Computed values

Compound  Case  Method  Remark  ²⁷Al isotropic hyperfine coupling constant [MHz]  Axial part b of the aluminum-27 hyperfine interaction (A∥ = A_iso + 2b) [MHz]
w-AlN  substitutional zirconium on the aluminum site complexed with a missing nitrogen atom, charge 0, spin 1, about Cs symmetry, nucleus: Al with 4 N at 1.88 to 1.90 Å, 3.31 Å from the atom with the most spin, mean of 2 alike  DD-PBE0 on HSE06 geometries  the isotropic part lacks core polarization  4.90  0.59
alpha-Al2O3  substitutional ruthenium on the aluminum site, charge +1, spin 1, about C1 symmetry, nucleus: Al with 6 O at 1.83 to 2.00 Å, 2.85 Å from the atom with the most spin  PBEsol on HSE06 geometries  the isotropic part lacks core polarization  6.04  0.94